Computed values

Within r2SCAN meta-GGA, Y3Si7 (space group Cmmm) (on the lattice of Y3Ge7) is found to have an electronic density of states near the Fermi level (within about 0.2 eV) of 0.400 states/eV per atom.
Ga$_{3}$As$_{2}$Sb (space group Immm) (in the unit cell of In$_{3}$As$_{2}$Sb) was studied in r2SCAN meta-GGA, where its electronic density of states near the Fermi level (within about 0.2 eV) equals 0.597 states/eV per atom.
USn (space group R-3m) (+2.4% uniaxial strain along [0001], other dimensions held) was studied in HSE06 hybrid DFT (remark: doubtful: it relaxed to a cell whose proportions differ from the given one's by over 8%), where its electronic density of states near the Fermi level (within about 0.2 eV) equals 0.581 states/eV per atom, its spin polarisation near the Fermi level equals 3.54 %, its maximum local spin moment equals 2.045 μB, its energy relative to the unstrained structure equals 7.876 meV per atom and its σ$_{uniaxial}$ (tensile > 0) equals 3.916 GPa.
Within WC, BaMoSbO$_{6}$ (space group P312) is found to have an electronic density of states near the Fermi level (within about 0.2 eV) of 0.294 states/eV per atom.
Mg$_{2}$Sc$_{6}$O (space group Fm-3m) (ε$_{biax}$ = -3.6% in the (001) plane) was studied in BEEF-vdW, where its electronic density of states near the Fermi level (within about 0.2 eV) equals 1.184 states/eV per atom, its energy relative to the unstrained structure equals 19.98 meV per atom and its mean in-plane stress (negative in compression) equals -4.390 GPa.
In$_{2}$Al$_{2}$NAs$_{3}$ (space group P3m1) (in the unit cell of In$_{2}$Ga$_{2}$NAs$_{3}$) was studied in r2SCAN meta-GGA, where its electronic density of states near the Fermi level (within about 0.2 eV) equals 0.076 states/eV per atom.
Within GGA-PBEsol, WSb2 (space group I4/mcm) is found to have an electronic density of states near the Fermi level (within about 0.2 eV) of 0.659 states/eV per atom.
Within r²SCAN-L, ordered Hf$_{0.25}$Zr$_{0.75}$Sb$_{0.5}$As$_{0.5}$ (space group P3m1) (remark: doubtful) is found to have an electronic density of states near the Fermi level (within about 0.2 eV) of 0.278 states/eV per atom.